Simulation summary

r²SCAN predicts that CuTaO3 (space group #12) has a depth of the self-trapped hole's level of 0.70 eV and a hole self-trapping energy of 0.33 eV.